First-principles data

Na₄BaO₃ (No. 9) | r2SCAN shifted to the HSE06 gap | onset of direct absorption at 1 per μm 3.30 eV | computed onset above band gap 0.30 eV | onset of direct absorption at 10 per μm 4.02 eV | direct absorption at 589 nm 0.00 per μm | efficiency of an ideal solar cell 0.5 μm thick by direct absorption 2.5 %